Relaxed structures from a DFT study of an O vacancy holding one H in amorphous In-W-Zn oxide (In:W:Zn = 3:1:2)

They can include metastable forms and reference structures, such as a clean host or a free molecule. Learned potentials proposed many of the starting structures, and made any amorphous part.

A periodic cell (HIn30O94W10Zn20, charge -1), relaxed in HSE06:
155
Lattice="12.6361 0 0 0 12.6361 0 0 0 12.6361" pbc="T T T"
O 2.987 7.024 0.048
O 4.178 11.374 0.03
Zn 11.803 0.825 0.309
O 9.556 5.408 0.426
O 1.046 9.103 0.363
W 12.374 10.338 0.379
In 2.575 0.08 0.46
In 4.827 6.143 0.451
O 10.931 11.679 0.551
O 10.08 1.718 0.657
O 4.358 4.183 0.935
O 4.039 1.505 0.977
In 8.853 12.171 1.043
O 0.839 1.439 1.131
Zn 11.615 5.444 1.08
O 11.198 8.922 1.106
O 6.125 8.967 1.108
O 6.8 5.845 1.268
O 1.192 5.417 1.38
In 9.154 8.882 1.361
O 6.559 12.061 1.646
In 1.057 3.391 1.754
O 6.347 2.548 1.922
O 3.37 9.418 1.91
Zn 2.354 6.993 2.034
In 5.114 10.588 2.016
W 4.51 2.813 2.067
O 11.718 3.705 2.336
O 0.036 10.758 2.336
Zn 7.006 4.3 2.502
O 4.343 6.765 2.542
O 2.407 12.167 2.482
O 9.15 10.623 2.58
Zn 0.632 0.32 2.736
In 10.083 2.338 2.694
Zn 12.034 8.053 2.736
O 8.769 0.74 2.773
O 11.188 6.334 2.781
In 6.376 7.746 2.811
O 2.848 3.201 2.947
O 8.455 7.693 2.85
O 8.77 4.069 3.125
In 1.9 10.098 3.193
In 6.811 0.803 3.299
Zn 9.261 6.048 3.334
O 1.28 7.995 3.348
O 11.447 0.521 3.368
O 4.816 1.498 3.638
In 10.897 11.197 3.6
O 5.265 4.168 3.658
O 6.312 9.699 3.764
O 4.543 11.408 3.911
O 11.345 9.221 4.193
O 1.266 1.542 4.286
In 11.588 4.756 4.261
Zn 8.102 10.462 4.252
In 3.08 0.29 4.373
In 4.444 5.953 4.471
O 0.965 4.956 4.593
O 6.286 6.853 4.73
O 10.698 2.832 4.783
O 1.85 11.194 4.933
O 6.978 11.988 4.923
O 7.404 2.123 5.068
In 2.168 3.308 5.101
O 9.801 5.443 5.128
Zn 1.177 6.888 5.065
Zn 8.84 3.577 5.24
In 12.045 1.381 5.293
In 5.472 2.864 5.394
W 5.409 10.582 5.363
O 9.701 10.606 5.396
O 4.185 9.323 5.587
O 3.01 6.806 5.792
O 3.624 1.882 5.855
W 10.788 8.806 5.943
O 12.092 7.573 5.966
H 6.238 4.459 6.072
O 11.921 12.182 6.091
Zn 7.219 7.716 6.163
O 9.257 7.939 6.218
O 6.806 9.661 6.276
O 4.812 11.848 6.518
In 7.452 0.542 6.588
O 0.662 2.599 6.647
In 0.987 11.262 6.842
O 11.801 4.813 6.912
Zn 10.005 5.601 7.045
Zn 10.224 11.781 6.957
O 2.442 0.115 7.177
O 9.387 0.87 7.226
O 5.693 1.58 7.271
O 8.715 4.063 7.282
In 3.619 5.065 7.338
In 3.397 8.404 7.284
O 11.172 9.799 7.366
Zn 7.008 4.935 7.507
W 3.994 0.816 7.674
O 1.763 9.527 7.712
W 0.167 3.788 7.922
O 1.659 4.755 8.001
O 7.052 6.912 7.992
O 7.286 11.813 8.167
Zn 9.369 2.532 8.323
Zn 6.938 9.931 8.271
O 3.707 6.779 8.505
O 5.067 9.219 8.496
O 3.338 2.328 8.583
O 11.358 2.685 8.67
O 5.529 4.713 8.734
O 10.376 6.574 8.686
O 0.295 11.574 8.838
O 4.327 12.47 9.112
Zn 8.598 7.241 9.209
O 0.994 2.827 9.609
In 5.424 7.105 9.55
O 0.269 7.718 9.575
In 0.86 9.779 9.624
O 12.15 4.873 9.685
O 7.947 2.176 9.817
O 8.011 9.05 9.765
O 9.763 11.755 9.832
Zn 11.583 12.352 9.823
In 4.479 10.535 10.024
In 7.815 12.602 9.955
W 11.61 6.699 10.162
W 2.916 2.743 10.415
In 6.341 3.8 10.351
O 8.372 5.746 10.516
W 11.944 3.047 10.672
In 9.79 9.884 10.698
O 2.607 9.96 10.656
O 4.673 2.647 10.8
O 10.418 7.859 10.842
O 10.251 3.521 10.937
O 6.308 11.216 10.854
O 11.815 1.24 10.977
O 2.592 4.347 11.102
O 4.986 8.63 11.139
O 11.872 10.122 11.153
O 5.928 5.948 11.306
O 2.387 1.393 11.374
In 6.85 9.299 11.777
In 8.761 2.373 11.875
O 12.223 6.232 11.852
O 7.792 0.509 12.034
O 7.407 3.894 12.143
Zn 1.558 5.706 12.117
O 0.087 3.564 12.161
W 8.04 5.802 12.28
O 8.105 7.624 12.432
O 8.651 10.251 12.444
In 3.182 9.137 12.472
O 0.87 11.675 12.532
Zn 5.926 12.384 12.456

A periodic cell (In30O95W10Zn20), relaxed in r2SCAN:
155
Lattice="12.6361 0 0 0 12.6361 0 0 0 12.6361" pbc="T T T"
O 2.937 6.939 0.109
Zn 11.758 0.833 0.27
In 2.595 0.036 0.448
W 12.349 10.331 0.382
O 9.6 5.433 0.469
O 10.96 11.676 0.513
O 10.015 1.662 0.637
In 4.827 6.242 0.609
O 1.016 9.037 0.556
O 4.377 4.185 0.825
O 0.765 1.337 1.143
O 3.924 1.523 1.118
Zn 11.611 5.503 1.083
O 11.187 8.924 1.117
In 8.862 12.278 1.102
O 6.416 9.113 1.162
O 6.832 5.899 1.333
O 1.143 5.37 1.365
In 9.136 9.021 1.361
In 0.951 3.324 1.631
O 6.486 12.152 1.63
O 3.477 9.477 1.829
O 6.233 2.501 2.027
In 5.195 10.598 2.043
W 4.409 2.916 2.098
Zn 2.29 6.833 2.101
O 11.65 3.714 2.286
O 12.628 10.792 2.379
O 2.384 12.075 2.438
Zn 6.977 4.276 2.484
O 4.36 6.854 2.627
O 9.192 10.733 2.641
Zn 0.538 0.236 2.745
In 10.029 2.366 2.686
O 8.637 0.851 2.818
O 11.184 6.354 2.785
In 6.51 7.794 2.806
Zn 12.022 8.065 2.766
O 2.718 3.282 2.895
O 8.585 7.795 2.877
O 8.732 4.126 3.105
In 1.886 10.003 3.085
Zn 9.23 6.089 3.316
O 11.339 0.532 3.411
In 6.667 0.81 3.357
O 1.301 7.931 3.383
O 5.198 4.242 3.559
O 6.378 9.727 3.796
In 10.944 11.17 3.802
O 4.618 1.562 3.897
O 4.571 11.387 3.97
In 11.537 4.794 4.242
In 3.002 0.152 4.327
O 1.192 1.369 4.324
O 11.371 9.165 4.285
Zn 8.156 10.47 4.321
O 0.906 4.987 4.577
In 4.678 6.061 4.605
O 6.544 6.933 4.686
O 10.629 2.899 4.768
In 1.889 3.225 4.947
O 1.864 11.023 4.883
O 6.988 12.003 4.947
O 7.332 2.25 5.121
O 9.752 5.495 5.123
Zn 1.263 6.844 5.131
Zn 8.785 3.671 5.211
In 11.749 1.308 5.408
In 5.405 3.019 5.369
W 5.442 10.49 5.409
O 4.254 9.165 5.584
O 9.686 10.485 5.565
O 3.086 6.605 5.893
O 12.171 7.502 6.024
O 11.879 12.006 6.029
W 10.856 8.732 6.062
O 3.493 3.273 6.158
O 5.561 4.938 6.277
Zn 7.31 7.671 6.262
O 6.853 9.618 6.338
In 7.601 0.605 6.507
O 9.341 7.836 6.45
O 2.658 0.369 6.607
O 0.479 2.518 6.612
O 4.853 11.676 6.652
In 1.063 11.276 6.756
O 9.634 0.925 6.933
O 11.763 4.839 6.921
Zn 9.944 5.622 7.042
O 5.587 1.494 7.124
Zn 10.223 11.647 7.189
O 8.638 4.072 7.265
In 3.432 8.331 7.333
In 3.804 4.96 7.526
O 11.328 9.699 7.494
W 4.052 0.708 7.7
Zn 6.961 4.918 7.697
O 1.813 9.527 7.651
O 1.73 4.68 7.809
W 0.183 3.803 7.876
O 7.02 6.911 8.107
O 7.437 11.869 8.073
Zn 9.437 2.514 8.199
Zn 6.909 10.013 8.31
O 3.367 2.168 8.632
O 3.71 6.751 8.63
O 5.08 9.234 8.613
O 11.36 2.691 8.697
O 10.359 6.469 8.749
O 0.523 11.695 8.772
O 5.471 4.542 8.911
O 4.11 12.302 9.112
Zn 8.605 7.233 9.24
O 1.046 2.778 9.532
O 0.269 7.696 9.524
In 0.841 9.772 9.525
O 9.957 11.655 9.452
In 5.42 7.252 9.639
O 8.344 1.958 9.728
O 12.266 4.844 9.653
O 8.062 9.074 9.749
Zn 11.73 12.435 9.692
In 7.984 12.536 9.931
W 11.627 6.676 10.164
In 4.441 10.532 10.231
W 2.834 2.639 10.432
W 11.941 3.069 10.638
O 8.355 5.762 10.565
O 2.551 9.772 10.634
In 9.883 9.884 10.61
O 6.408 11.213 10.738
In 5.892 3.999 10.795
O 11.754 1.243 10.939
O 4.599 2.406 10.915
O 10.456 7.853 10.861
O 2.67 4.315 11.046
O 10.329 3.653 11.08
O 11.939 10.105 11.111
O 5.009 8.655 11.309
O 2.218 1.347 11.426
O 5.87 6.039 11.417
In 8.764 2.385 11.769
O 12.251 6.174 11.849
In 6.942 9.366 11.753
O 7.788 0.51 12.015
O 0.251 3.497 12.09
Zn 1.573 5.605 12.099
O 7.399 3.898 12.213
W 8.08 5.844 12.333
O 8.156 7.663 12.438
O 8.75 10.353 12.363
O 4.217 11.481 12.385
Zn 5.957 12.434 12.372
In 3.045 9.029 12.482
O 0.945 11.566 12.518

A periodic cell (HIn30O94W10Zn20, charge +1), relaxed in r2SCAN:
155
Lattice="12.6361 0 0 0 12.6361 0 0 0 12.6361" pbc="T T T"
O 2.936 6.893 0.046
Zn 11.811 0.794 0.264
In 2.602 0.052 0.42
In 4.798 6.066 0.373
W 12.347 10.277 0.39
O 9.581 5.422 0.45
O 10.089 1.641 0.65
O 0.998 8.959 0.562
O 10.992 11.655 0.552
O 4.354 4.095 0.856
O 0.835 1.341 1.106
Zn 11.623 5.488 1.054
O 11.13 8.919 1.128
In 8.892 12.21 1.085
O 6.763 5.887 1.225
O 6.5 9.138 1.198
O 3.944 1.456 1.262
O 1.133 5.372 1.328
In 9.05 8.928 1.399
In 1.014 3.323 1.651
O 6.525 12.14 1.663
O 3.495 9.448 1.829
O 6.288 2.463 2.037
Zn 2.233 6.869 2.011
In 5.204 10.596 2.016
W 4.465 2.882 2.166
O 11.702 3.7 2.291
Zn 7.054 4.252 2.33
O 0.018 10.731 2.394
O 2.419 12.058 2.431
O 4.328 6.801 2.545
O 9.174 10.652 2.636
Zn 0.603 0.186 2.681
In 10.088 2.32 2.688
In 6.349 7.69 2.738
O 8.727 0.765 2.812
O 11.19 6.356 2.755
Zn 12.031 8.075 2.753
O 2.78 3.39 2.933
O 8.418 7.655 2.893
O 8.772 4.067 3.059
In 1.924 10.005 3.119
Zn 9.27 6.017 3.25
O 11.439 0.515 3.348
In 6.75 0.809 3.384
O 1.311 7.938 3.386
O 5.356 4.314 3.526
In 10.931 11.172 3.729
O 6.342 9.584 3.844
O 4.62 11.405 3.938
O 4.674 1.679 4.013
O 1.299 1.472 4.238
In 11.579 4.791 4.219
In 3.076 0.199 4.29
O 11.341 9.158 4.276
Zn 8.129 10.421 4.284
In 4.243 5.896 4.444
O 0.941 5.059 4.585
O 10.716 2.858 4.767
H 6.764 5.941 4.879
O 6.296 6.798 4.861
O 1.914 11.088 4.893
In 1.984 3.312 4.962
O 6.989 11.943 4.95
O 7.488 2.113 5.079
O 9.765 5.455 5.09
Zn 8.88 3.591 5.227
Zn 1.196 6.925 5.188
In 11.995 1.341 5.275
In 5.709 3.22 5.439
W 5.438 10.494 5.394
O 9.685 10.548 5.499
O 4.226 9.203 5.586
O 3.724 4.058 5.792
O 3.043 6.747 5.956
W 10.815 8.782 6.049
O 11.933 12.077 5.987
O 12.148 7.573 6.094
O 9.295 7.868 6.348
Zn 7.293 7.779 6.37
O 6.832 9.654 6.399
In 7.578 0.545 6.537
O 2.683 0.46 6.566
O 0.631 2.54 6.587
O 4.825 11.678 6.644
In 1.09 11.331 6.765
O 11.779 4.789 6.88
O 5.561 1.524 7.046
Zn 9.973 5.601 7.014
Zn 10.295 11.71 7.077
O 9.523 0.862 7.198
O 8.705 4.058 7.266
Zn 6.918 4.886 7.317
In 3.441 8.436 7.382
O 11.196 9.802 7.486
In 3.709 5.123 7.62
W 4.083 0.685 7.68
O 1.796 9.589 7.677
O 1.708 4.705 7.845
W 0.181 3.774 7.875
O 7.009 6.832 8.062
O 7.208 11.966 8.18
Zn 9.407 2.551 8.284
Zn 6.897 10.076 8.381
O 3.386 2.222 8.512
O 5.493 4.467 8.588
O 11.391 2.647 8.664
O 10.374 6.512 8.675
O 3.705 6.858 8.704
O 5.082 9.275 8.66
O 0.453 11.714 8.765
O 4.082 12.328 9.138
Zn 8.601 7.197 9.215
O 1.076 2.785 9.531
O 0.268 7.721 9.512
O 12.242 4.843 9.627
In 0.832 9.814 9.558
Zn 11.636 12.454 9.65
In 5.471 7.296 9.65
O 8.027 9.041 9.741
O 9.849 11.739 9.662
O 8.033 2.229 9.807
In 7.914 0.015 9.961
W 11.623 6.684 10.121
In 6.375 3.832 10.33
In 4.442 10.578 10.291
W 2.976 2.703 10.363
O 8.409 5.667 10.496
W 12.026 3.038 10.639
In 9.848 9.886 10.64
O 4.744 2.557 10.742
O 2.554 9.803 10.658
O 10.429 7.844 10.813
O 6.412 11.228 10.798
O 11.854 1.222 10.948
O 10.367 3.564 11.027
O 2.706 4.362 10.967
O 11.928 10.074 11.134
O 5.927 5.898 11.222
O 2.407 1.426 11.41
O 5.009 8.632 11.357
O 12.229 6.179 11.814
In 6.937 9.369 11.768
In 8.809 2.415 11.876
O 7.822 0.542 12.037
Zn 1.532 5.573 12.041
O 0.291 3.52 12.094
O 7.402 3.893 12.203
W 8.076 5.806 12.262
O 8.129 7.627 12.368
O 8.748 10.316 12.408
O 4.246 11.501 12.425
Zn 5.991 12.453 12.425
In 3.036 8.99 12.481
O 0.965 11.512 12.554

A periodic cell (HIn30O94W10Zn20, charge +1), relaxed in HSE06:
155
Lattice="12.6361 0 0 0 12.6361 0 0 0 12.6361" pbc="T T T"
O 2.964 6.902 0.071
Zn 11.805 0.799 0.242
In 2.599 0.045 0.427
O 9.555 5.406 0.425
In 4.805 6.042 0.39
W 12.358 10.283 0.373
O 1.003 8.987 0.52
O 10.087 1.663 0.641
O 10.989 11.657 0.564
O 4.369 4.087 0.892
Zn 11.615 5.467 1.032
O 0.827 1.35 1.106
O 11.141 8.935 1.124
In 8.893 12.203 1.06
O 6.763 5.868 1.22
O 6.455 9.121 1.198
O 3.922 1.471 1.261
O 1.134 5.364 1.312
In 9.072 8.907 1.387
In 1.009 3.325 1.624
O 6.487 12.135 1.685
O 3.484 9.484 1.831
Zn 2.248 6.853 2.019
O 6.27 2.451 2.054
In 5.217 10.574 2.072
W 4.451 2.865 2.187
O 11.708 3.681 2.287
Zn 7.048 4.235 2.337
O 0.035 10.73 2.368
O 2.419 12.068 2.439
O 4.353 6.805 2.568
O 9.141 10.641 2.6
Zn 0.611 0.201 2.68
In 10.088 2.31 2.682
O 11.194 6.341 2.729
In 6.362 7.692 2.738
Zn 12.042 8.058 2.735
O 8.73 0.756 2.778
O 2.76 3.39 2.915
O 8.42 7.639 2.859
O 8.771 4.051 3.068
In 1.919 10.018 3.126
Zn 9.282 6.01 3.256
O 11.45 0.488 3.374
In 6.766 0.814 3.382
O 1.322 7.946 3.365
O 5.339 4.307 3.531
In 10.913 11.15 3.612
O 6.338 9.583 3.852
O 4.642 1.683 4.003
O 4.605 11.389 3.971
In 11.584 4.775 4.186
O 11.34 9.171 4.227
In 3.069 0.189 4.299
O 1.321 1.484 4.251
Zn 8.123 10.446 4.274
In 4.28 5.907 4.46
O 0.927 5.059 4.577
O 10.734 2.84 4.749
In 1.993 3.334 4.938
H 6.769 5.936 4.903
O 6.321 6.798 4.858
O 1.887 11.09 4.898
O 6.977 11.949 4.949
O 7.463 2.092 5.077
O 9.805 5.442 5.084
Zn 8.893 3.571 5.229
Zn 1.205 6.926 5.174
In 12.04 1.356 5.262
In 5.719 3.244 5.436
W 5.442 10.502 5.419
O 9.728 10.592 5.426
O 4.257 9.204 5.624
O 3.716 4.061 5.789
O 3.058 6.753 5.937
W 10.823 8.812 5.999
O 12.152 7.618 6.056
O 11.988 12.178 6.11
O 9.309 7.911 6.292
Zn 7.305 7.794 6.374
O 6.849 9.675 6.398
O 2.692 0.432 6.585
In 7.523 0.542 6.555
O 0.655 2.59 6.574
O 4.84 11.676 6.651
In 1.097 11.318 6.794
O 11.839 4.832 6.91
Zn 10.007 5.577 7.01
Zn 10.291 11.759 6.992
O 5.531 1.52 7.054
O 9.447 0.855 7.228
O 8.72 4.055 7.257
Zn 6.927 4.886 7.327
In 3.448 8.43 7.39
O 11.19 9.83 7.419
In 3.734 5.112 7.611
W 4.068 0.69 7.701
O 1.816 9.58 7.689
W 0.213 3.789 7.881
O 1.746 4.698 7.897
O 7.014 6.845 8.064
O 7.184 11.972 8.207
Zn 9.398 2.548 8.296
Zn 6.888 10.08 8.399
O 3.364 2.196 8.536
O 11.41 2.677 8.641
O 5.501 4.47 8.607
O 10.376 6.512 8.676
O 3.742 6.846 8.676
O 5.079 9.269 8.675
O 0.472 11.665 8.808
O 4.085 12.307 9.126
Zn 8.605 7.205 9.219
O 1.069 2.792 9.54
O 0.261 7.721 9.507
O 12.238 4.848 9.634
In 0.867 9.79 9.578
In 5.475 7.296 9.656
O 9.836 11.737 9.742
Zn 11.644 12.393 9.687
O 8.01 2.209 9.824
O 8.026 9.043 9.761
In 7.912 0.005 9.974
W 11.622 6.689 10.11
In 6.35 3.817 10.341
In 4.446 10.576 10.3
W 2.944 2.707 10.382
O 8.393 5.681 10.503
W 11.996 3.038 10.618
O 4.709 2.575 10.736
O 2.575 9.77 10.672
In 9.834 9.879 10.664
O 10.438 7.848 10.796
O 6.412 11.216 10.821
O 11.846 1.23 10.919
O 10.334 3.536 10.977
O 2.677 4.348 11.003
O 11.92 10.076 11.142
O 5.921 5.902 11.235
O 2.396 1.438 11.427
O 5.02 8.63 11.35
O 12.224 6.194 11.796
In 6.93 9.36 11.784
In 8.792 2.406 11.875
O 7.822 0.53 12.049
Zn 1.532 5.612 12.039
O 0.221 3.516 12.085
O 7.395 3.888 12.182
W 8.057 5.803 12.255
O 8.12 7.616 12.383
O 8.739 10.291 12.422
O 4.215 11.515 12.388
Zn 5.976 12.432 12.442
In 3.069 8.991 12.496
O 0.943 11.538 12.549

A periodic cell (HIn30O94W10Zn20, charge +1), relaxed in r2SCAN:
155
Lattice="12.6361 0 0 0 12.6361 0 0 0 12.6361" pbc="T T T"
O 2.946 6.868 0.016
Zn 11.822 0.773 0.253
In 2.604 0.048 0.409
O 9.641 5.46 0.444
In 4.814 6.072 0.389
W 12.348 10.264 0.375
O 0.986 8.938 0.532
O 10.994 11.644 0.539
O 10.113 1.63 0.664
O 4.384 4.071 0.792
O 0.847 1.322 1.083
Zn 11.665 5.513 1.066
O 11.141 8.909 1.125
In 8.909 12.213 1.09
O 3.99 1.423 1.225
O 6.793 5.889 1.215
O 6.485 9.113 1.241
O 1.143 5.361 1.312
In 9.07 8.934 1.405
In 1.01 3.308 1.617
O 6.546 12.12 1.663
O 3.483 9.435 1.827
O 6.306 2.442 2.018
Zn 2.272 6.817 2.04
In 5.178 10.604 1.987
W 4.484 2.876 2.115
O 11.717 3.688 2.298
Zn 7.065 4.247 2.342
O 0.026 10.719 2.381
O 2.428 12.048 2.421
O 4.303 6.761 2.503
O 9.202 10.665 2.634
Zn 0.615 0.175 2.666
In 10.097 2.317 2.696
O 8.732 0.765 2.819
O 11.198 6.35 2.767
In 6.385 7.685 2.818
Zn 12.032 8.07 2.76
O 2.785 3.349 2.867
O 8.465 7.675 2.89
O 8.787 4.067 3.06
In 1.924 9.997 3.122
O 11.457 0.506 3.343
Zn 9.262 6.028 3.292
In 6.751 0.801 3.382
O 1.312 7.932 3.378
O 5.337 4.277 3.464
In 10.96 11.165 3.735
O 6.382 9.653 3.859
O 4.633 11.417 3.922
O 4.683 1.665 4.008
O 1.314 1.47 4.218
In 11.588 4.784 4.22
In 3.082 0.191 4.282
O 11.336 9.154 4.282
Zn 8.167 10.481 4.282
In 4.404 5.953 4.463
O 0.947 5.064 4.581
O 10.72 2.845 4.772
O 6.249 6.868 4.776
In 2.002 3.321 4.896
O 1.883 11.101 4.886
O 7.006 11.968 4.979
O 7.484 2.12 5.079
O 9.786 5.448 5.096
Zn 8.882 3.598 5.213
Zn 1.196 6.934 5.169
In 12.027 1.344 5.257
In 5.701 3.226 5.36
W 5.483 10.487 5.364
O 9.694 10.559 5.507
O 4.189 9.292 5.597
O 3.725 4.059 5.756
O 3.05 6.781 5.945
O 11.922 12.097 6.01
O 12.122 7.553 6.088
W 10.791 8.768 6.052
Zn 7.219 7.675 6.231
O 9.257 7.876 6.35
O 6.8 9.618 6.418
O 2.668 0.457 6.574
In 7.538 0.581 6.573
O 0.657 2.553 6.561
O 4.867 11.75 6.623
In 1.074 11.32 6.771
O 11.77 4.772 6.874
Zn 9.974 5.603 7.011
O 5.564 1.61 7.134
Zn 10.276 11.726 7.077
Zn 6.909 4.938 7.159
O 9.47 0.859 7.267
O 8.675 4.071 7.25
In 3.465 8.461 7.388
In 3.616 5.221 7.484
O 11.186 9.786 7.484
W 4.103 0.611 7.651
O 1.796 9.577 7.676
W 0.173 3.753 7.86
O 1.683 4.72 7.871
O 6.954 6.769 8.041
H 5.376 3.278 8.208
O 7.157 11.971 8.204
Zn 9.388 2.582 8.292
Zn 6.907 10.063 8.374
O 3.39 2.19 8.511
O 5.48 4.196 8.532
O 11.374 2.648 8.642
O 10.348 6.493 8.684
O 3.784 6.837 8.681
O 5.068 9.3 8.679
O 0.443 11.688 8.774
O 4.031 12.303 9.138
Zn 8.562 7.138 9.19
O 1.053 2.761 9.518
O 0.257 7.706 9.492
O 12.232 4.832 9.625
In 0.835 9.792 9.561
In 5.5 7.36 9.674
O 7.98 8.986 9.743
O 9.822 11.693 9.664
Zn 11.619 12.39 9.678
O 8.007 2.258 9.833
In 7.913 0.014 9.966
W 11.625 6.661 10.117
W 3.005 2.68 10.331
In 4.442 10.591 10.325
In 6.436 3.845 10.434
O 8.366 5.619 10.514
W 12.035 3.011 10.623
In 9.826 9.834 10.63
O 4.774 2.576 10.742
O 2.563 9.772 10.655
O 10.424 7.811 10.822
O 6.415 11.231 10.825
O 11.831 1.197 10.935
O 2.692 4.337 10.921
O 10.371 3.552 11.002
O 11.913 10.069 11.12
O 5.873 5.849 11.171
O 2.436 1.393 11.37
O 5.019 8.626 11.384
O 12.254 6.176 11.804
In 6.929 9.38 11.814
In 8.846 2.409 11.89
O 7.843 0.545 12.038
Zn 1.555 5.561 12.02
O 0.29 3.494 12.082
O 7.455 3.891 12.296
W 8.114 5.81 12.301
O 8.125 7.627 12.358
O 8.753 10.303 12.41
O 4.259 11.488 12.445
Zn 6.002 12.473 12.441
In 3.018 8.955 12.486
O 0.974 11.493 12.54

A periodic cell (HIn30O94W10Zn20, charge +1), relaxed in HSE06:
155
Lattice="12.6361 0 0 0 12.6361 0 0 0 12.6361" pbc="T T T"
O 2.976 6.89 0.047
Zn 11.819 0.777 0.227
In 2.601 0.037 0.423
O 9.618 5.437 0.415
In 4.823 6.052 0.411
W 12.362 10.271 0.358
O 1.003 8.976 0.501
O 10.993 11.644 0.552
O 10.109 1.645 0.651
O 4.401 4.065 0.833
Zn 11.655 5.488 1.043
O 0.837 1.33 1.087
O 11.158 8.924 1.119
In 8.907 12.204 1.064
O 3.971 1.437 1.223
O 6.797 5.865 1.204
O 6.452 9.087 1.238
O 1.143 5.357 1.301
In 9.096 8.91 1.387
In 1.006 3.311 1.584
O 6.505 12.118 1.683
O 3.484 9.483 1.836
O 6.29 2.43 2.035
Zn 2.292 6.808 2.05
W 4.472 2.857 2.137
In 5.218 10.569 2.076
O 11.725 3.667 2.293
Zn 7.06 4.23 2.348
O 0.044 10.722 2.353
O 2.424 12.062 2.434
O 4.328 6.766 2.521
O 9.16 10.651 2.594
Zn 0.618 0.194 2.672
In 10.101 2.305 2.688
O 11.203 6.335 2.739
Zn 12.047 8.051 2.742
O 8.736 0.756 2.784
O 2.765 3.346 2.848
In 6.404 7.699 2.832
O 8.472 7.656 2.85
O 8.788 4.047 3.067
In 1.92 10.013 3.129
Zn 9.274 6.02 3.294
O 11.464 0.476 3.38
In 6.769 0.809 3.381
O 1.327 7.942 3.359
O 5.327 4.271 3.472
In 10.934 11.139 3.607
O 6.369 9.666 3.863
O 4.653 1.672 3.996
O 4.61 11.405 3.97
O 1.328 1.479 4.237
In 11.592 4.768 4.183
O 11.336 9.166 4.229
In 3.07 0.184 4.295
Zn 8.154 10.499 4.276
In 4.445 5.96 4.469
O 0.932 5.066 4.573
O 10.74 2.83 4.753
O 6.279 6.87 4.769
In 2.003 3.341 4.867
O 1.851 11.101 4.893
O 6.994 11.977 4.976
O 7.457 2.104 5.08
O 9.825 5.436 5.087
Zn 8.896 3.577 5.211
Zn 1.208 6.936 5.151
In 12.059 1.355 5.257
In 5.7 3.243 5.36
W 5.471 10.511 5.412
O 9.742 10.607 5.431
O 4.222 9.281 5.633
O 3.707 4.043 5.753
O 3.071 6.773 5.926
O 12.133 7.602 6.049
W 10.806 8.802 6.001
Zn 7.231 7.699 6.231
O 11.979 12.21 6.164
O 9.281 7.918 6.296
O 6.823 9.642 6.407
O 2.685 0.423 6.586
In 7.489 0.574 6.587
O 0.678 2.604 6.554
O 4.881 11.742 6.642
In 1.078 11.3 6.803
O 11.828 4.818 6.903
Zn 10.004 5.587 7.002
Zn 10.269 11.778 6.997
O 5.536 1.591 7.151
O 8.69 4.073 7.235
Zn 6.916 4.94 7.168
O 9.403 0.862 7.283
In 3.475 8.453 7.397
O 11.19 9.817 7.417
In 3.618 5.22 7.452
W 4.07 0.644 7.692
O 1.816 9.562 7.689
W 0.199 3.77 7.866
O 1.714 4.715 7.934
O 6.963 6.783 8.038
H 5.398 3.281 8.201
O 7.158 11.965 8.224
Zn 9.371 2.581 8.3
Zn 6.905 10.058 8.386
O 3.356 2.165 8.538
O 5.491 4.189 8.543
O 11.394 2.676 8.619
O 3.818 6.821 8.649
O 10.35 6.491 8.683
O 5.071 9.284 8.69
O 0.478 11.64 8.823
O 4.035 12.277 9.126
Zn 8.566 7.144 9.194
O 1.05 2.772 9.532
O 0.249 7.704 9.483
O 12.22 4.835 9.635
In 0.874 9.765 9.584
In 5.5 7.35 9.678
O 9.821 11.695 9.732
Zn 11.636 12.341 9.7
O 7.977 2.234 9.849
O 7.99 8.988 9.756
In 7.914 12.634 9.977
W 11.622 6.668 10.104
In 4.448 10.581 10.327
W 2.948 2.702 10.365
In 6.402 3.829 10.447
O 8.347 5.627 10.516
W 11.993 3.017 10.605
In 9.818 9.833 10.647
O 4.718 2.607 10.725
O 2.591 9.725 10.667
O 10.432 7.817 10.803
O 6.417 11.211 10.842
O 11.826 1.208 10.902
O 10.325 3.518 10.952
O 2.648 4.333 10.987
O 11.91 10.062 11.13
O 5.861 5.842 11.18
O 2.415 1.428 11.412
O 5.036 8.618 11.374
O 12.248 6.196 11.786
In 6.928 9.364 11.825
In 8.82 2.392 11.891
O 7.839 0.524 12.048
Zn 1.552 5.63 12.029
O 0.202 3.491 12.079
O 7.446 3.879 12.273
W 8.097 5.8 12.291
O 8.121 7.609 12.365
O 8.748 10.276 12.418
O 4.218 11.502 12.386
In 3.063 8.972 12.509
O 0.95 11.525 12.527
Zn 5.98 12.435 12.456
